First-principles data

- clean m-HfO2(001), surface O atom (bonded to 4 Hf; 2.8 Å below the adsorbate-free surface's top heavy atom) beside reacted SiH(NMe2)3 (split into C4H13N2Si (on Hf and O) and C2H6N (on Hf)), surface coverage 0.95 nm⁻²: r2SCAN+rVV10 (remark: the surface is metastable, as it has a lower form; other products may be lower) smallest bonded O–Hf distance 2.07 Å, maximum O–Hf bond length 2.43 Å